{"compound": "monoclinic ordered Cs0.4Na0.6Br", "space_group": "C2/m", "method": "HSE06", "calculated band gap E_g [eV]": 5.13}
{"compound": "Pd4As", "space_group": "P-421c", "system": "(001) surface, 8.5 Å film", "method": "HSE06", "calculated band gap E_g [eV]": 0.00}
{"compound": "Sn3Ge2Se10", "space_group": "C2/m", "method": "HSE06+D3(BJ)", "calculated band gap E_g [eV]": 0.80}
{"compound": "tetragonal strontium selenate", "space_group": "I4_1/a", "method": "HSE06", "calculated band gap E_g [eV]": 5.89}
{"compound": "HfPd2Sn", "system": "(110)-oriented film, with a thickness of about 9 Å", "method": "HSE06", "calculated band gap E_g [eV]": 0.00}
{"compound": "monoclinic Al8As12Ga3In", "space_group": "Cm", "method": "HSE06", "calculated band gap E_g [eV]": 2.09}
{"compound": "Mg4Ni3Cu", "space_group": "C2/m", "method": "HSE12", "calculated band gap E_g [eV]": 0.00}
{"compound": "tetragonal CaCo2P2 (100)", "space_group": "P4/nmm", "system": "7.7 Å slab", "method": "PBEsol", "calculated band gap E_g [eV]": 0.00}